Computed values

monoclinic PbBiMn2AlO8 in #8 by r2SCAN+U+rVV10 → calculated density 6.95 g/cm^3, E_compound − E_competing phases 41 meV/atom
orthorhombic TaCoAs in #62, point defect H_i by r2SCAN (remark: in a cell of 24 atoms) → binding energy of an extra hydrogen atom to the host lattice -0.84 eV, effective volume of one added hydrogen atom 2.8 Å3
Pa2UTa3C6 in P63/mcm, neutral C vacancy by r2SCAN → total magnetic moment difference (cell with one vacancy minus perfect cell) 1.21 μB
rhombohedral ZnGaPS in #160 by HSE06+D3 → formation enthalpy -0.71 eV/atom
triclinic CH3NH3TlGe2Cl6 in #1, carriers: holes by HSE06 with spin-orbit coupling where it matters, averaged at 300 K, over all directions → average hole effective mass (HSE06) 0.55 m_0
trigonal V2Re(01-11) surface in #164 by r2SCAN → γ_surf 3.51 J m⁻²
LiCaB9 in P4/mmm, (113) surface by r2SCAN → γ_surf 1.98 J m⁻²
orthorhombic Sc3CrC3 in #63 by r2SCAN → formation enthalpy -0.53 eV/atom